DFT results

* bcc Fe (Im-3m): DFT (PBE) net magnetic moment μ 2.3 Bohr magnetons per atom; vs observed: saturation moment per atom 2.22 μB (bulk)
* trigonal CuCo2Nb (P3m1, no. 156): DFT (PBEsol) net magnetic moment μ 0.7 Bohr magnetons per atom
* orthorhombic NiCoSi2 (Pmm2, no. 25), sheared by +1.5% between the [001] and [010] axes: DFT-LDA net magnetic moment μ 0.0 Bohr magnetons per atom
* LaPdFeGe2 (F222), -1.6% biaxial strain in the (001) plane: DFT (r2SCAN) net magnetic moment μ 0.0 Bohr magnetons per atom
* tetragonal NdLaNa2O4 (I-4m2, no. 119): r2SCAN+D4 net magnetic moment μ 0.4 Bohr magnetons per atom
* orthorhombic HFeO2 (Pnma, no. 62): DFT (PBEsol) net magnetic moment μ 0.2 Bohr magnetons per atom
* tetragonal RuHfCa2O6 (P4/mmm, no. 123), lattice fixed to that of Sr2HfRuO6: DFT (r2SCAN) (remark: doubtful) net magnetic moment μ 0.2 Bohr magnetons per atom
* α-VNaO2: DFT (PBEsol) (remark: not the ground state) net magnetic moment μ 0.5 Bohr magnetons per atom
* rhombohedral MnCd4Se5 (R3m, no. 160), at 2 gigapascals: DFT (r2SCAN) net magnetic moment μ 0.5 Bohr magnetons per atom
* orthorhombic MnNbZr (Imma, no. 74): r2SCAN+rVV10 net magnetic moment μ 0.3 Bohr magnetons per atom
* face-centered cubic cobalt metal: LDA (VWN) net magnetic moment μ 1.6 Bohr magnetons per atom; vs observed: saturation moment per atom 1.751 μB (fcc, extrapolated from measurements above the hcp-fcc transformation)
* orthorhombic Mn2MgSe3 (Cmcm, no. 63), ε_biax = -1.5% in the (001) plane: DFT (PBEsol) net magnetic moment μ 0.0 Bohr magnetons per atom